Calculated properties

According to GGA-PBEsol, the (100) surface of Y5AuSe4 in I4/m (13.6 Å film) has a surface energy of 1.0 J/m².
According to HSE, the NbCoGe(0 1 0) surface in Pnma (t_film = 7.4 Å) has a work function of 4.6 eV.
According to r²SCAN, a neutral vanadium-on-Zn antisite (next to 2 Cu, 2 V and 8 Zn) in VCuZn6 in P4/mmm (32-atom cell, μ_i = μ_i(pure element)) has a formation energy of 0.3 eV.
According to HSE, P substituting for Te (site 1 of 3) in Sn5Te6 in C2/m (1 in 18) (remark: doubtful: it includes the strain energy of another functional's geometry) has a substitution energy of 1.0 eV.